DFT results

When the etch step *Y + *OH + HF(g) → *Y-F + H2O(g) (HF turning OH into H2O; once the site has reacted with 1 HF) on clean bixbyite-type Y2O3(111) (supercell cross-section 1.94 nm²) is calculated with r2SCAN+rVV10, the vacuum-aligned highest occupied level of the product slab, free of gaseous products is -5.73 eV, the position of the slab's lowest empty electronic level after the step and loss of any gaseous product (vacuum level set to zero) is -2.22 eV and the change in outward dipole moment per cell after the reaction step and removal of any gaseous product, relative to the surface before the step is -0.17 e Å.